First-principles data

Within GGA-PBE, a two-dimensional crystal of In6Te3SeS2 is found to have a mixing enthalpy ΔH_mix with respect to In3Se2S and In3Te2S in the same 2D structure of -1.561 meV per atom.